Simulation summary

| compound | symmetry | system | functional | remark | Debye temperature from elastic constants [K] |
|---|---|---|---|---|---|
| hexagonal Mo-Pt compound MoPt$_3$ | P6$_3$/mmc | - | MEAM (force field) | - | 265.8 |
| rhombohedral zinc aluminum tin oxide ZnAl$_2$SnO$_6$ | R3 | ordered R3 structure with 77% unlike-atom pairs | rigid-ion Morse (force field) | - | 632.1 |
| rhombohedral Lu$_6$TeO$_{12}$ | R$\bar{3}$ | - | r²SCAN | - | 414.5 |
| tetragonal lanthanum chromium aluminum oxide La$_2$CrAlO$_6$ | P4/mmm | - | r²SCAN | not the ground state | 654.4 |
| orthorhombic titanium selenide Ti$_3$Se | Cmcm | - | r²SCAN | - | 452.9 |
| monoclinic sodium lithium manganese sulfide NaLiMnS$_2$ | Cm | - | GGA-PBEsol | - | 365.0 |
| orthorhombic Ir-Co-Al compound IrCo$_5$Al$_6$ | Cmmm | - | r²SCAN | - | 603.0 |
| La3Fe2Ge2 | Immm | - | GGA-PBEsol | - | 239.4 |
| trigonal ScInPo$_2$ | P$\bar{3}$m1 | - | SG4 | - | 156.5 |
| rhombohedral ordered Cd$_{0.2}$Hg$_{0.4}$Zn$_{0.4}$Se | R3m | ordered R3m structure with 12% unlike-atom pairs | Stillinger-Weber (force field) | - | 214.6 |
| MgSn2PbTe4 | P2/m | - | BEEF-vdW | - | 197.2 |
| orthorhombic Ta-W-Mo compound Ta$_5$WMo$_6$ | Immm | - | r²SCAN | - | 347.1 |